Computed values

compound; space group; system; theory; remark; result
Ta2Ni3Ge; P63/mmc; -; r2SCAN; -; "elastic shear modulus 120 GPa; Young's modulus E 306 GPa"
olivine manganese(III) phosphate; -; -; r2SCAN+U; -; net magnetic moment μ 0.67 μ_B/atom
Ir3Cu; P4/mmm; -; r2SCAN; -; atomic volume 13.6 A^3/atom
thortveitite (scandium disilicate); -; -; HSE06; -; computed smallest valence-to-conduction band separation at the same k-point 6.62 eV
MgHgSeS; R3m; interstitial Ag; a hydrogen-like model (on r2SCAN+rVV10's band mass); a hydrogen-like estimate; "donor level below the CBM 0.01 eV; ionisation energy of the defect's deepest level with respect to the closer band edge 0.01 eV"
Ho3Fe2Ni7; R-3m; -; r2SCAN; "4f moments left out; the magnetic order is undecided"; net magnetic moment μ 0.00 μ_B/atom
Rb3K(TeO3)2; P-3m1; -; HSE06; -; "computed smallest valence-to-conduction band separation at the same k-point 4.89 eV; computed fundamental gap including spin–orbit effects 4.72 eV"
CuCdAlS3; C2221, orthorhombic; -; r2SCAN; -; atomic volume 20.5 A^3/atom
HfTe7S8O32; P1, triclinic; -; HSE06; -; net magnetic moment μ 0.00 μ_B/atom
Th3Pt4Zn4; Immm, orthorhombic; -; r2SCAN+rVV10; -; net magnetic moment μ 0.00 μ_B/atom
columbite-type magnesium niobate; -; gap: HSE06, wavelength: 589, thickness: 500; r2SCAN with independent particles and HSE06's gap; -; "variation of the optical absorption onset with polarisation 0.03 eV; absorption coefficient at 589 nm 0.00 per μm; theoretical maximum solar cell efficiency for a film 500 nm thick 0.0 %; IPA optical dielectric constant 4.53; ν_d 30.6"
ZrTiInN; P-3m1, trigonal; (10-10) slab; r2SCAN; -; surface energy γ 1.43 J m-2